- Ag2CoAu9 (C2/m): mBEEF magnetic moment 0.18 μ_B/atom
- Ag2MnGeS4 (I-4), spins parallel: HSE06 magnetic moment 0.62 μ_B/atom
- Au2Mn (I4/mmm): OFR2 magnetic moment 1.35 μ_B/atom; vs observed: saturation moment per atom = 1.16 μB (tetragonal, in a saturating field, field-induced ferromagnetic state, extrapolated to infinite field and 0 K, magnetization)
- KMnOSe (P4/nmm): HSE06 (remark: not the ground state) magnetic moment 1.00 μ_B/atom
- C10H24Cu2N4O8 (P-1), P = 8 GPa: TPSS (remark: not the ground state) magnetic moment 0.01 μ_B/atom
- BaMoSe3 (P6_3/mmc): LDA magnetic moment 0.26 μ_B/atom
- AgCr4MnSe8 (F-43m), -0.8% (001) biaxial strain: HSE06 magnetic moment 1.14 μ_B/atom
- Ti2MnPt2CuIn2 (P-4m2): PBEsol magnetic moment 0.24 μ_B/atom